Within r2SCAN meta-GGA, MoVS4 (space group No. 164) is found to have a magnetization M of 0.2 μB per atom.
Cu3CoF6 (space group No. 14) was studied in r2SCAN meta-GGA, where its magnetization M equals 0.0 μB per atom.
PbTi2VO7 (space group No. 11) was studied in r2SCAN meta-GGA, where its magnetization M equals 0.1 μB per atom.
VCuO2 (space group P63/mmc) (at 3 GPa) was studied in DFT (PBEsol), where its magnetization M equals 0.5 μB per atom.